Formula; Space group; Case; Method; Remark; Formation enthalpy [eV]
Hf3Zr2VN6; P4mm; neutral N vacancy (site 4 of 6), 48-atom cell, from the pure elements; GGA-PBEsol; "not the ground state; doubtful"; 3.13